When AlMe2(OiPr) adsorbed on amorphous SiO2 with 4.1 OH per nm² (coverage 0.69 per nm², intact) is calculated with rev-vdW-DF2//r²SCAN+rVV10 (remark: the same calculation in r2SCAN+rVV10 missed its lab check; one small patch, and a learned potential made the glass; counts from the monomer, though the vapour can be largely dimers; the surface is metastable, as it has a lower form; at best metastable, as a reacted form is lower in r2SCAN+rVV10), the adsorption energy, negative when adsorption is favourable is -1.65 eV. When MoO₂Cl₂ adsorbate on a hydroxylated monoclinic ZrO₂(1̄11) surface with a bridging OH coverage of 4.5 per nm² (not dissociated, surface concentration 0.75E14 cm-2) is calculated with r²SCAN+rVV10 (remark: not checked against measurements; a bond of the surface opens), the adsorption energy, negative when adsorption is favourable is -2.67 eV. We ran vdW-DF2 on BH₃(ads) on clean Mo(110) (not dissociated, surface concentration 0.89E14 cm-2) (remark: the same calculation in r2SCAN+rVV10 missed its lab check; counts from the monomer, though the vapour can be largely dimers) and found that its adsorption energy, negative when adsorption is favourable is -2.02 eV. We ran rev-vdW-DF2 on octafluorocyclobutane adsorbed on bare Ir(111) (not dissociated, surface concentration 0.98E14 cm-2) (remark: the same calculation in r2SCAN+rVV10 missed its lab check) and found that its adsorption energy, negative when adsorption is favourable is -0.29 eV. When SiH3(NMe2) adsorbed on bare cubic TaN(100), distorted (coverage 0.65 per nm², intact) is calculated with vdW-DF2 (remark: the same calculation in r2SCAN+rVV10 missed its lab check; the thin slab distorts; the surface is metastable, as it has a lower form), the adsorption energy, negative when adsorption is favourable is -1.20 eV. When HCOOH on the (111) surface of rhodium precovered with 9.9 CO species per nm² (lateral cell area: 1.01 nm²) is calculated with RPBE//rev-vdW-DF2 (remark: the same calculation in rev-vdW-DF2 missed its lab check on clean surfaces), the surface binding energy of the adsorbate, E_b (negative if bound) is 0.23 eV. When AlClF₂ on Al-terminated gamma-TiAl(110) is calculated with RPBE//rev-vdW-DF2 (remark: the same calculation in rev-vdW-DF2 missed its lab check), the surface binding energy of the adsorbate, E_b (negative if bound) is -1.59 eV and the ΔE_f [Al(s), HCl(g), HF(g), H₂(g) reference] is -4.90 eV. When pyridine adsorbed on chlorinated monoclinic HfO2(-111), with 2.3 terminal Cl and 6.9 bridging Cl per nm² (not dissociated, surface concentration 0.76E14 cm-2) is calculated with r²SCAN+rVV10 (remark: not checked against measurements), the adsorption energy, negative when adsorption is favourable is -0.47 eV. We ran HSE06-D3//r²SCAN+rVV10 on H₂O₂ on NH₂/NH-covered amorphous Si₃N₄ (4.3 and 4.3 per nm², respectively) (not dissociated, surface concentration 0.86E14 cm-2) (remark: not checked against measurements; one small patch, and a learned potential made the glass; the surface is metastable, as it has a lower form) and found that its adsorption energy, negative when adsorption is favourable is -0.98 eV. When AlEt3 adsorbed on bare Cu(111) (not dissociated, surface concentration 1.14E14 cm-2) is calculated with vdW-DF2 (remark: the same calculation in r2SCAN+rVV10 missed its lab check; counts from the monomer, though the vapour can be largely dimers), the adsorption energy, negative when adsorption is favourable is -0.68 eV. We ran ωB97M-V//r²SCAN+rVV10 on H₂O adsorbed on F-terminated Si(100)-(2×1) with one F per dimer atom (not dissociated, surface concentration 0.85E14 cm-2) (remark: not checked against measurements) and found that its adsorption energy, negative when adsorption is favourable is -0.62 eV. We ran rev-vdW-DF2 on Cl adatom on clean Au(111) (0.86 adsorbates per nm²) (remark: the same calculation in r2SCAN+rVV10 missed its lab check; the real surface's reconstruction is left out) and found that its adsorption energy, negative when adsorption is favourable is -2.57 eV and its E(adsorbate/surface) − E(surface) − ½E(Cl₂) is -1.15 eV. When atomic chlorine adsorbate on unpassivated NiAl(110) (1.08 adsorbates per nm²) is calculated with vdW-DF2 (remark: the same calculation in r2SCAN+rVV10 missed its lab check), the adsorption energy, negative when adsorption is favourable is -3.01 eV and the E(adsorbate/surface) − E(surface) − ½E(Cl₂) is -1.87 eV. When HF adsorbed on fluorinated α-Al2O3(0001), with 5.1 terminal F and 5.1 bridging F per nm² (coverage 0.73 per nm², intact) is calculated with ωB97M-V//r²SCAN+rVV10 (remark: not checked against measurements; a bond of the surface opens), the adsorption energy, negative when adsorption is favourable is -0.80 eV. We ran r²SCAN+rVV10//rev-vdW-DF2 on MoOBr4 adsorbed on Mo/Si-terminated tetragonal MoSi2(110) (remark: the same calculation in rev-vdW-DF2 missed its lab check) and found that its surface binding energy of the adsorbate, E_b (negative if bound) is -5.79 eV and its ΔE_f [Mo(s), HBr(g), H₂O(g), H₂(g) reference] is -6.75 eV. We ran vdW-DF2 on BuOH adsorbed on TiN(111), with a full layer of O in the places of the next N (not dissociated, surface concentration 1.08E14 cm-2) (remark: not checked against measurements; an idealized termination; a bond of the surface opens) and found that its adsorption energy, negative when adsorption is favourable is -1.24 eV.